- Sc2B3C [Fmmm]: r²SCAN K0 214 GPa
- tetragonal ZrIr2Zn intermetallic [P4/mmm]: HSEsol ΔEf -0.8 eV atom⁻¹
- Ba2BiAlO6 [P63mc]: r²SCAN (remark: no self-trapped carrier was found) energy gain on self-trapping of an excess electron 0.00 eV
- rhombohedral Mg2NCl (magnesium nitride chloride) [R-3m]: HSE calculated VBM–CBM gap 3.6 eV
- HfNi5 [F-43m]: r²SCAN mean E_vac for a set of vacancies 1.97 eV
- tetragonal Sb2SiZn [I-42d], (100) surface plane: the study of adsorption in HSE06 (starting from r2SCAN's structures) adsorption energy E_ads of O at the HSE06 level -1.14 eV, adsorption energy E_ads of S at the HSE06 level -1.71 eV, difference in adsorption energies (O minus S) at the HSE06 level 0.57 eV
- Pr7CoNi28Ru6 [P-6]: r²SCAN (remark: 4f moments left out; the magnetic order is undecided) site magnetic moment (max.) 1.96 Bohr magnetons, μ_0M_s 0.35 T, absolute value of the spin polarization at EF 26 %, energy advantage of parallel spin alignment over the best alternative arrangement 3.2 meV per magnetic atom
- hexagonal Ag18AuHg3In6 intermetallic [P63/m]: r²SCAN G 19 GPa, Young modulus 54 GPa